Simulation summary

r²SCAN run on alpha-divanadium carbide finished: mass density = 5.84 g/cm³, decomposition energy ΔEd (compound minus competing phases) = 9 meV per atom, cohesive energy = 6.22 eV atom⁻¹, density of states at the Fermi energy = 0.46 per eV per atom; vs observed: V2C (Fe2N type, P63/mmc): density 5750 kg/m³
r²SCAN run on L10 GaTi (space group P4/mmm) finished: mass density = 6.33 g/cm³, decomposition energy ΔEd (compound minus competing phases) = -18 meV per atom, cohesive energy = 4.29 eV atom⁻¹, density of states at the Fermi energy = 0.61 per eV per atom